According to HSE06 on r2SCAN geometries, an O atom (neighbours Ga at 1.89 Å (which has 4 O), Zn at 1.92 Å (4 O), Zn at 2.12 Å (4 O), In at 2.29 Å (4 O); 3.18 Å from the defect) at an O vacancy (charge +1; the missing O was bonded to 2 In and 1 Zn; nearest metals Zn at 1.9 Å, In at 2.2 Å, In at 2.5 Å, Zn at 2.8 Å and Zn at 3.1 Å) in a-InGaZnO4 (cooling rate 270 K/ps) (remark: not checked against measurements; a learned potential made the glass; this form is never the stable one in HSE06) has an isotropic hyperfine interaction constant of the ¹⁷O nucleus of -89.0 MHz, a principal ¹⁷O HFCC (smallest in magnitude) of -76.0 MHz, an intermediate-magnitude principal value of the ¹⁷O hyperfine tensor of -76.0 MHz and a largest-magnitude ¹⁷O A-tensor principal component of -114 MHz.